At the PBEsol+DMFT at 600 K with a fixed double counting, paramagnetic level, Fe6NiRh4Ga (P4/mmm) shows a paramagnetic DMFT band gap of 0.0 eV, a maximum DMFT instantaneous local moment √⟨m_z²⟩ of 2.95 μB and a maximum single-axis long-lived local moment of the paramagnetic phase from DMFT of 2.79 μB.
According to PBEsol+DMFT at 600 K with a fixed double counting, paramagnetic, MgNi6Ga (P4/mmm, #123) (double counting: fixed, bands: pbesol, kelvin: 600) has a paramagnetic DMFT band gap of 0.0 eV, a mass enhancement m*/m from DFT+DMFT of 1.73, a DMFT-calculated electronic heat capacity coefficient per f.u. of 56.5 mJ/(mol K²), a maximum single-axis long-lived local moment of the paramagnetic phase from DMFT of 0.21 μB and a maximum DMFT instantaneous local moment √⟨m_z²⟩ of 1.01 μB.
According to PBEsol+DMFT at 600 K with a fixed double counting, paramagnetic, Ta4Mn7Si (P-3m1, #164) (double counting: fixed, bands: pbesol, kelvin: 600) has a paramagnetic DMFT band gap of 0.0 eV, a mass enhancement m*/m from DFT+DMFT of 1.76, a DMFT-calculated electronic heat capacity coefficient per f.u. of 63.9 mJ/(mol K²), a maximum single-axis long-lived local moment of the paramagnetic phase from DMFT of 0.81 μB and a maximum DMFT instantaneous local moment √⟨m_z²⟩ of 2.16 μB.
At the PBEsol+DMFT at 600 K with J = 0.2 eV and a fixed double counting, paramagnetic level, Sr2CoRh2 (P-3m1, #164) (j: 0.2, double counting: fixed, bands: pbesol, kelvin: 600) shows a paramagnetic DMFT band gap of 0.0 eV, a mass enhancement m*/m from DFT+DMFT of 1.58, a DMFT-calculated electronic heat capacity coefficient per f.u. of 60.8 mJ/(mol K²), a maximum single-axis long-lived local moment of the paramagnetic phase from DMFT of 0.66 μB and a maximum DMFT instantaneous local moment √⟨m_z²⟩ of 1.42 μB.